DFT results

compound	symmetry	method	remark	energy relative to the composition-weighted average of HfPt and VPt in their P4/nmm forms [meV per atom]
HfVPt2	Imma	OFR2	doubtful: the cell and its end members may not have kept one structure	56.56